crystal & space group & theory & formation energy [eV per atom] \\
\hline
InAlSn3N4 & Pc & r2SCAN+rVV10 & -0.33 \\
ZrSiSe4 & C2/m & r2SCAN+rVV10 & -0.98 \\
Zn2WO4 & P4122 & r2SCAN+U & -1.77 \\
Cs3Na2Al3TiF18 & Cm & r²SCAN & -3.59 \\
Cr6Ru & R-3 & r²SCAN & 0.07 \\
ScTaB4 & Immm & r²SCAN & -0.95 \\
Ta3AgSi & Cm & r²SCAN & -0.30 \\
HgAlSiSb3 & P4/nmm & r2SCAN+rVV10 & 0.17 \\